Crystal; Space group; observed; Theory; Electronic contribution to the dielectric constant from r2SCAN
LiF; Pm3̄n, cubic; LiF (Fm-3m): electronic permittivity = 1.9 (from n squared); DFT (r2SCAN); 1.67
α-NaVO3; C2/c; -; DFT (r2SCAN); 3.17
ordered In₀.₅Ga₀.₅Te; Cm, monoclinic; -; DFT (r2SCAN); 7.95
Cs₂PoBr₆; Fm3̄m, cubic; -; DFT (r2SCAN); 3.78